Computed values

* SbSe3Sn2 (Immm, no. 71): r²SCAN+rVV10 real part of the dielectric function at 633 nm 1.1, dielectric loss factor ε″ at 633 nm wavelength 45
* Cu2Ga2Sc (P4/nmm, no. 129): r²SCAN real part of the dielectric function at 633 nm -3.5, dielectric loss factor ε″ at 633 nm wavelength 12
* Ti8C5O3 (R-3m): r²SCAN real part of the dielectric function at 633 nm -1.2, dielectric loss factor ε″ at 633 nm wavelength 9.8
* Ag2Al2Zn3 (C2/m, no. 12): r²SCAN real part of the dielectric function at 633 nm -25, dielectric loss factor ε″ at 633 nm wavelength 21
* MoPdPt14 (P4/mmm, no. 123): r²SCAN real part of the dielectric function at 633 nm -25, dielectric loss factor ε″ at 633 nm wavelength 26
* AuMg4Pt (P4/mmm, no. 123): r²SCAN real part of the dielectric function at 633 nm -19, dielectric loss factor ε″ at 633 nm wavelength 15
* Ag6MgZn6 (Immm, no. 71): r²SCAN real part of the dielectric function at 633 nm -26, dielectric loss factor ε″ at 633 nm wavelength 24
* InMg2Sn2 (Cmmm, no. 65): r²SCAN real part of the dielectric function at 633 nm -17, dielectric loss factor ε″ at 633 nm wavelength 14
* cubic Laves phase LaPt2: r²SCAN real part of the dielectric function at 633 nm -3.5, dielectric loss factor ε″ at 633 nm wavelength 24
* YPd2AgGa2 (P-3m1): r²SCAN real part of the dielectric function at 633 nm -14, dielectric loss factor ε″ at 633 nm wavelength 12
* AuTiZn (P63/mmc, no. 194): r²SCAN real part of the dielectric function at 633 nm -6.9, dielectric loss factor ε″ at 633 nm wavelength 22
* PSc3Te2 (C2/m, no. 12): r²SCAN real part of the dielectric function at 633 nm 4.7, dielectric loss factor ε″ at 633 nm wavelength 7.6